Computed values

aluminium nitride, N vacancy defect, net spin 0 μB at charge +3 and 1 μB at charge +2; r2SCAN (remark: such values missed their lab check); photoluminescence linewidth at 0 K for recombination of a conduction-band electron with the defect in charge state +3 0.57 eV
4H-carborundum (space group P63mc), Mg incorporated on the Si sublattice, on the quasi-cubic site of Si, net spin 1 μB at charge -1 and 0 μB at charge -2; DD-r2SCAN (remark: such values missed their lab check); photoluminescence linewidth at 0 K for recombination of a conduction-band electron with the defect in charge state -1 0.44 eV; full width at half maximum of the emission band at 0 K for hole capture at charge -2 0.36 eV
monoclinic HfO2 (space group P21/c), Te on O's site, on the O site with 3 Hf neighbours at a mean 2.08 Å, net spin 1 μB at charge +3 and 0 μB at charge +2, in a metastable form at charge +3; HISS (remark: it has rearranged away from the named sites; one charge is never the lowest (negative U); the host also self-traps holes; such values missed their lab check); full width at half maximum of the emission band at 0 K for hole capture at charge +2 0.50 eV
HfZrO4 (space group Pc), vacancy of O, on the O site with 2 Hf + 1 Zr neighbours at a mean 2.11 Å, net spin 0 μB at charge +2 and 1 μB at charge +1; HISS (remark: the host also self-traps holes; such values missed their lab check); full width at half maximum of the emission band at 0 K for hole capture at charge +1 0.52 eV